r²SCAN and r²SCAN+rVV10 gives chalcopyrite MgSnAs2 (remark: signs depend on the cell's orientation) a Pockels coefficient (r63) of -3.92 pm/V and a Pockels coefficient (r41) of -3.66 pm/V. DFT-r2SCAN predicts that calcium vanadium oxide (Ca10V6O25) [P-6] (remark: signs depend on the cell's orientation) has a Pockels coefficient (r11) of 1.93 pm/V and a Pockels coefficient (r22) of -1.17 pm/V. DFT-r2SCAN predicts that silver magnesium indium sulfide (AgMg2InS4) [Cm] (remark: signs depend on the cell's orientation) has a Pockels coefficient (r31) of 2.22 pm/V, a Pockels coefficient (r62) of -1.90 pm/V, a Pockels coefficient (r23) of 1.24 pm/V, a Pockels coefficient (r53) of 1.17 pm/V, a Pockels coefficient (r11) of 0.95 pm/V and a Pockels coefficient (r21) of -0.85 pm/V. r²SCAN and r²SCAN+rVV10 gives SnOF2 [Pca21] (remark: signs depend on the cell's orientation) a Pockels coefficient (r23) of -2.35 pm/V, a Pockels coefficient (r13) of 2.15 pm/V, a Pockels coefficient (r33) of 0.50 pm/V, a Pockels coefficient (r42) of -0.41 pm/V and a Pockels coefficient (r51) of 0.06 pm/V. DFT-r2SCAN predicts that CaAgInF6 [P42nm] (remark: signs depend on the cell's orientation) has a Pockels coefficient (r13) of 0.51 pm/V, a Pockels coefficient (r51) of 0.50 pm/V and a Pockels coefficient (r33) of -0.35 pm/V. r²SCAN and r²SCAN+rVV10 predicts that indium telluride (In2Te3) [Cc] (remark: signs depend on the cell's orientation) has a Pockels coefficient (r33) of 21.2 pm/V, a Pockels coefficient (r13) of -8.51 pm/V, a Pockels coefficient (r11) of 6.88 pm/V, a Pockels coefficient (r51) of -3.58 pm/V, a Pockels coefficient (r53) of 2.57 pm/V and a Pockels coefficient (r23) of -2.42 pm/V. DFT-r2SCAN gives K2ZnSi2O6 [C2221] (remark: signs depend on the cell's orientation) a Pockels coefficient (r63) of 0.80 pm/V, a Pockels coefficient (r41) of 0.25 pm/V and a Pockels coefficient (r52) of 0.04 pm/V. r²SCAN and r²SCAN+rVV10 predicts that Tl2ZnI4 [P21] (remark: signs depend on the cell's orientation) has a Pockels coefficient (r22) of 8.21 pm/V, a Pockels coefficient (r32) of -7.10 pm/V, a Pockels coefficient (r43) of -3.93 pm/V, a Pockels coefficient (r12) of -3.58 pm/V, a Pockels coefficient (r61) of -2.55 pm/V and a Pockels coefficient (r52) of 0.75 pm/V. DFT-r2SCAN predicts that Mg2SeS [P3m1] (remark: signs depend on the cell's orientation) has a Pockels coefficient (r33) of -1.52 pm/V, a Pockels coefficient (r13) of 0.20 pm/V, a Pockels coefficient (r51) of 0.19 pm/V and a Pockels coefficient (r22) of -0.01 pm/V. DFT-r2SCAN gives Ba3Sc2TeO9 [P63mc] (remark: signs depend on the cell's orientation) a Pockels coefficient (r13) of 1.10 pm/V, a Pockels coefficient (r51) of -0.72 pm/V and a Pockels coefficient (r33) of -0.12 pm/V. r²SCAN and r²SCAN+rVV10 gives Ga2AlAsSe3 [Cm] (remark: signs depend on the cell's orientation) a Pockels coefficient (r42) of 2.39 pm/V, a Pockels coefficient (r23) of 2.21 pm/V, a Pockels coefficient (r31) of 2.01 pm/V, a Pockels coefficient (r53) of 1.83 pm/V, a Pockels coefficient (r11) of -1.14 pm/V and a Pockels coefficient (r33) of -1.09 pm/V. DFT-r2SCAN predicts that wurtzite ZnO [P63mc] (remark: signs depend on the cell's orientation) has a Pockels coefficient (r33) of 4.06 pm/V, a Pockels coefficient (r13) of -2.20 pm/V and a Pockels coefficient (r51) of -1.83 pm/V. DFT-r2SCAN predicts that Mg2InPN4 [Pmn21] (remark: signs depend on the cell's orientation) has a Pockels coefficient (r33) of -0.72 pm/V, a Pockels coefficient (r23) of 0.54 pm/V, a Pockels coefficient (r42) of 0.27 pm/V, a Pockels coefficient (r51) of -0.21 pm/V and a Pockels coefficient (r13) of 0.12 pm/V. r²SCAN and r²SCAN+rVV10 gives BaAg2HfSe4 [I222] (remark: signs depend on the cell's orientation) a Pockels coefficient (r52) of -5.30 pm/V, a Pockels coefficient (r41) of -4.59 pm/V and a Pockels coefficient (r63) of -4.47 pm/V. r²SCAN and r²SCAN+U gives majindeite (Mg2Mo3O8) (remark: signs depend on the cell's orientation) a Pockels coefficient (r51) of 3.15 pm/V, a Pockels coefficient (r13) of 1.47 pm/V and a Pockels coefficient (r33) of -1.05 pm/V. DFT-r2SCAN predicts that Cu3VTe3S [R3m] (remark: signs depend on the cell's orientation) has a Pockels coefficient (r33) of -1.16 pm/V, a Pockels coefficient (r22) of -0.98 pm/V, a Pockels coefficient (r13) of 0.38 pm/V and a Pockels coefficient (r51) of -0.24 pm/V.